DFT results

compound	space group	theory	result
NiFe2NbO6	R3, no. 146	r²SCAN	density 5.68 g/cm³; cohesive energy 5.68 eV/atom
HfTiSi	P-62m, no. 189	GGA-PBE	density 8.15 g/cm³; cohesive energy 6.17 eV/atom; states at Fermi level 0.47 per eV per atom